Computed values

Formula & Symmetry & Case & Method & Remark & Isotropic HFCC of ²⁹Si [MHz] & Anisotropic part b of the silicon-29 hyperfine interaction (where A∥ = a + 2b) [MHz] \\
\hline
diamond cubic Si & Fd-3m & Zn on Si's site next to interstitial Li, charge 0, spin 1/2, about C1 symmetry, nucleus: Si with 3 Si at 2.33 to 2.37 Å, 1 Zn at 2.45 Å and 1 Li at 2.65 Å, 3.85 Å from the atom with the most spin & DD-PBE0 on HSE06 geometries & probably depends on the cell's size; the isotropic part lacks core polarization & -29.1 & -11.4 \\
hafnon (HfSiO$_{4}$) & - & substitutional yttrium on the hafnium site, charge 0, spin 1/2, about C1 symmetry, nucleus: Si with 4 O at 1.60 to 1.66 Å, 1.66 Å from the atom with the most spin & r²SCAN on HSE06 geometries & the defect's images may have set the spin's place; the isotropic part lacks core polarization & 22.4 & -0.60 \\
zinc blende Si$_{0.5}$Ge$_{0.5}$ & - & substitutional manganese on the silicon site, an ordered alloy, charge +1, spin 1, about Td symmetry, nucleus: Si with 4 Ge at 2.40 Å, 6.79 Å from the atom with the most spin, mean of 12 alike & PBEsol on HSE06 geometries & may be spin-contaminated; the isotropic part lacks core polarization & -0.01 & 0.20 \\
beta-Si$_{3}$N$_{4}$ & - & substitutional niobium on the silicon site, charge 0, spin 1/2, about Cs symmetry, nucleus: Si with 4 N at 1.69 to 1.77 Å, 2.97 Å from the atom with the most spin & PBEsol on HSE06 geometries & the isotropic part lacks core polarization & -47.0 & -1.32 \\
4H-SiC & P6$_{3}$mc, hexagonal & defect pair of substitutional magnesium on the silicon site and substitutional arsenic on the silicon site, 4H polytype, charge 0, spin 1/2, on the quasi-cubic site of Si and the quasi-cubic site of Si, about C1 symmetry, nucleus: Si with 4 C at 1.85 to 1.89 Å, 1.85 Å from the atom with the most spin, the higher in isotropic coupling's size of 2 such & DD-PBE0 on HSE06 geometries & the isotropic part lacks core polarization & 26.6 & 0.43 \\
alpha-Al$_{2}$O$_{3}$ & - & defect pair of substitutional silicon on the aluminum site and substitutional chlorine on the oxygen site, charge +1, spin 1/2, about C1 symmetry, nucleus: Si with 3 O at 1.68 to 1.73 Å and 1 Cl at 2.38 Å, part of the defect and with the most spin & HSE & this charge is never the stable one; the isotropic part lacks core polarization & -2270 & -51.1 \\
low quartz (SiO$_{2}$) & - & defect pair of a silicon monovacancy and substitutional sulfur on the oxygen site, charge -1, spin 1/2, about C1 symmetry, nucleus: Si with 4 O at 1.62 to 1.83 Å and 1 S at 2.26 Å, 2.26 Å from the atom with the most spin & r²SCAN on HSE06 geometries & this charge is never the stable one; the isotropic part lacks core polarization & 21.7 & -1.21 \\